Simulation summary

| crystal | symmetry | case | functional | remark | result | observed |
|---|---|---|---|---|---|---|
| TiNbGe$_{2}$ | Cmmm, no. 65 | - | MACE-MPA-0 (machine-learned potential) | - | volume 16.6 Å³/atom | - |
| Ga$_{4}$PbSi | R3m, no. 160 | - | WC | - | density of states within about 0.4 eV of the Fermi level 0.419 states/eV per atom | - |
| ReMoS$_{2}$Te$_{2}$ | P3m1, no. 156 | Sb$_\text{Te}$ (next to 3 Re), 1-in-8 replacement | LDA | - | density of states within about 0.4 eV of the Fermi level 0.317 states/eV per atom | - |
| TiWRu$_{2}$(110) surface | P4/mmm, no. 123 | thickness t = 12.5 Å | PET-OMat-S (machine-learned potential) | - | surface energy 2.37 J/m2 | - |
| β-Si$_{3}$N$_{4}$(0001) surface | P6$_{3}$/m, no. 176 | thickness t = 5.8 Å | LDA | - | ionization energy 6.47 eV | - |
| perovskite YTiO$_{3}$ | - | - | LDA | - | energy of formation -3.64 eV/atom | - |
| La$_{5}$Bi$_{3}$ | P6$_{3}$/mcm, no. 193 | - | GGA-PBE | - | lattice constant a 9.733 Å; lattice constant c 6.748 Å | - |
| altaite (PbTe) | - | (001) slab, thickness t = 9.8 Å | GGA-PBEsol | - | surface energy 0.29 J/m2 | - |
| monoclinic ordered GaTe₀.₂₅Se₀.₂₅S₀.₅ | Pm | - | GGA-PBE | - | calculated band gap 1.01 eV | - |
| In$_{2}$GaSb$_{3}$ | P3m1, no. 156 | neutral Vac$_\text{In}$ (site 2 of 2), 24 atoms per supercell | r²SCAN | - | mean outward shift of the defect site's first shell of neighbours -0.346 Å; largest shift of a host atom 0.387 Å | - |
| Bi$_{2}$Sb$_{2}$Se$_{3}$Te$_{3}$ | Pm, no. 6 | - | PET-OMat-S+D3(BJ) (machine-learned potential) | - | volume 30.2 Å³/atom | - |
| Ba2Mg | I4/mcm | neutral Ba vacancy, 24-atom cell | GGA-PBEsol | - | density of states within about 0.4 eV of the Fermi level 1.445 states/eV per atom | - |
| 2H-SiC(10-10) surface | P6$_{3}$mc, no. 186 | 5.3 Å thick hydrogen-passivated film | PBE+D3 | - | ionization energy 5.10 eV | - |
| Pb$_{2}$MgS$_{2}$Se | P-3m1, no. 164 | biaxially strained by +3% in the ordered crystal's own (0001) plane | GGA-PBEsol | - | lattice constant a 4.154 Å; lattice constant c 9.820 Å | - |
| rock-salt LiCl(110) surface | Fm-3m, no. 225 | thickness t = 5.4 Å | r²SCAN | - | calculated smallest direct gap 5.344 eV | bulk LiCl (NaCl structure, Fm-3m): band gap 9.5 eV (approximate value) |
| wurtzite BeSe(11-20) surface | - | thickness t = 11.0 Å | rSCAN | - | electron affinity 2.81 eV | - |
| CoAgCu$_{2}$Al$_{6}$ | P3m1, no. 156 | - | GGA-PBEsol | - | energy of formation -0.26 eV/atom | - |
| Cu$_{3}$AgBr$_{4}$ | P-43m, no. 215 | - | PET-MAD-S 1.6 (machine-learned potential) | - | volume 24.3 Å³/atom | - |
| Pb$_{5}$Se$_{2}$Te$_{3}$(010) surface | C2/m, no. 12 | thickness t = 12.6 Å | revPBE | doubtful: it includes the strain energy of another functional's geometry | surface energy 0.14 J/m2 | - |
| PdNiGeSi | Pmn21 | (100) surface, 6.9 Å film | LDA | - | density of states within about 0.2 eV of the Fermi level 0.403 states/eV per atom | - |
| In$_{3}$Al$_{3}$Sb$_{2}$PAs$_{3}$ | P31m, no. 157 | - | GGA-PBE | - | mean electron mass 0.04 m_e | - |
| TiNbCo4 | F-43m | Ru substituting for Co, 1 in 16 | MACE-MPA-0 (machine-learned potential) | - | substitution energy 0.07 eV | - |
| As$_{4}$P$_{3}$I$_{3}$ | Cm, no. 8 | isolated sheet, 4-layer | PBE+D4 | doubtful: the k-mesh, or the interpolation on it, may be too coarse | work function 5.18 eV | - |
| NbSSe | R3m, no. 160 | isolated sheet, 2-layer | r2SCAN+rVV10 | - | cleavage energy 0.39 J/m2 | - |